| compound | space group | system | functional | result |
|---|---|---|---|---|
| IrMg3O6 | R-3, rhombohedral | ε_biax = +2% in the (0001) plane | AM05 | density of states within about 0.4 eV of the Fermi level 0.623 states/eV per atom; energy relative to the unstrained cell 5.691 meV/atom; mean in-plane stress, positive in tension 4.304 GPa |
| Sc2MnCdC | P4/mmm | - | HSE12s | density of states within about 0.4 eV of the Fermi level 0.334 states/eV per atom; largest spin moment on one atom 3.763 μB |
| Co2Mn2TiZr | P-4m2, tetragonal | - | DFT (PBEsol) | density of states within about 0.4 eV of the Fermi level 1.297 states/eV per atom; spin polarisation near the Fermi level -6.44 %; largest spin moment on one atom 0.905 μB |
| Ni7Fe6Co | P4/mmm, tetragonal | - | DFT (r2SCAN) | density of states within about 0.4 eV of the Fermi level 0.610 states/eV per atom; spin polarisation near the Fermi level -57.93 %; largest spin moment on one atom 2.870 μB |
| Cr4ZrSe8 | P-3m1 | on the lattice of Cr4TiSe8 | DFT (PBEsol) | density of states within about 0.4 eV of the Fermi level 0.427 states/eV per atom; spin polarisation near the Fermi level 48.32 %; largest spin moment on one atom 2.552 μB |
| Cu4CdSrO6 | Pmm2, orthorhombic | - | DFT (r2SCAN) | density of states within about 0.4 eV of the Fermi level 0.293 states/eV per atom |
| NbGeSi2O8 | Pm, monoclinic | - | LAK | density of states within about 0.4 eV of the Fermi level 0.097 states/eV per atom |
| molybdenum ditelluride | P21/m, monoclinic | - | optPBE-vdW | density of states within about 0.4 eV of the Fermi level 0.362 states/eV per atom |